Q: What does r2SCAN give for Fe₅NiRh₆ (Cmmm)?
A: The D(EF) is 0.54 per eV per atom.

Q: What does r2SCAN give for LiPaNi4 (F-43m)?
A: The average Bader volume of Li is 3.2 Å3, the average Bader volume of Pa is 20.6 Å3 and the average Bader volume of Ni is 14.0 Å3.